Calculated properties

crystal & case & functional & remark & result \\
\hline
amorphous-phase Ru₄₈Al₁₂C₄₀ & structure obtained by quenching the liquid & PBEsol & some light atoms bonded to each other; a learned potential made the glass & Al–Al distance of closest approach 2.58 Å; minimum Al–C interatomic distance 2.02 Å; minimum Al–Ru interatomic distance 2.38 Å; C–C distance of closest approach 1.39 Å; minimum C–Ru interatomic distance 1.88 Å; Ru–Ru distance of closest approach 2.45 Å \\
amorphous Ni60Al15O25 & melt-quenched, begun with parallel moments & PBEsol & its elements have begun to separate, so it may depend on the cell's size; a learned potential made the glass & Al–Al distance of closest approach 2.64 Å; minimum Al–O interatomic distance 1.71 Å; minimum Al–Ni interatomic distance 2.30 Å; O–O distance of closest approach 2.30 Å; minimum O–Ni interatomic distance 1.82 Å; Ni–Ni distance of closest approach 2.24 Å \\